First-principles data

compound & symmetry & system & method & remark & result \\
\hline
BaGeTeO6 & P-6c2 & (0001) surface, ending in half a plane of Ba over 3 O & r2SCAN meta-GGA & - & surface energy 0.95 J/m2 \\
o-HfO₂ & Pca2₁ & hydrogen at an interstitial site adjacent to magnesium substituting for hafnium & HSE06 hybrid DFT & the host may rearrange around Mg_Hf–H_i(+1) & transition level above valence band (+1/-1) 1.04 eV; transition level below conduction band (+1/-1) 5.05 eV \\